Within r²SCAN+rVV10, K4As3 [Cmcm] is found to have a nearest neighbours (As–As) of 2.41 Å and a nearest neighbours (K–As) of 3.37 Å.

Within r²SCAN+rVV10, K1 Pd1 Rb1 Se2 [#44] is found to have a formation energy of -1.04 eV/atom.

Within r²SCAN, Au1 O1 Sc2 Ti1 [#123] is found to have a magnetic moment of 0.00 μB/atom.

Ge2 Ni3 Rh1 [#26] was studied in r²SCAN, where its volume equals 12.3 Å³/atom.

Ba2 Bi1 P1 Pd6 [#59] was studied in r²SCAN, where its nearest neighbours (Pd–P) equals 2.27 Å, its nearest neighbours (Pd–Bi) equals 2.74 Å and its nearest neighbours (Ba–Pd) equals 3.26 Å.

Within r²SCAN, Cu1 Ge3 Y3 [#12] is found to have an elastic constant (C11) of 167 GPa, an elastic constant (C12) of 54.4 GPa, an elastic constant (C13) of 28.2 GPa, an elastic constant (C22) of 166 GPa, an elastic constant (C23) of 63.2 GPa and an elastic constant (C33) of 172 GPa.

Within r²SCAN, HoCoGa [Pnma] is found to have an elastic constant (C11) of 139 GPa, an elastic constant (C12) of 41.9 GPa, an elastic constant (C13) of 54.3 GPa, an elastic constant (C22) of 182 GPa, an elastic constant (C23) of 64.3 GPa and an elastic constant (C33) of 118 GPa.

Na2TeO3 [P21/c] was studied in r²SCAN, where its nearest neighbours (Te–O) equals 1.88 Å and its nearest neighbours (Na–O) equals 2.36 Å.

Within r²SCAN, ErPtBi [F-43m] is found to have a nearest neighbours (Er–Pt) of 2.88 Å and a nearest neighbours (Pt–Bi) of 2.88 Å.

Pt3 Si4 Ta1 Y2 [#115] was studied in r²SCAN, where its volume equals 17.6 Å³/atom.

Al3 Nb1 Zr4 [#123] was studied in r²SCAN, where its quadrupole coupling size (Nb) equals 54.3 MHz and its highest NQR line (Nb) equals 9.05 MHz.

Pd2 Sc3 Si3 [#63] was studied in r²SCAN, where its colour CIELAB (L*) equals 75, its colour CIELAB (a*) equals -2, its colour CIELAB (b*) equals 5 and its colour CIELAB (C*) equals 5.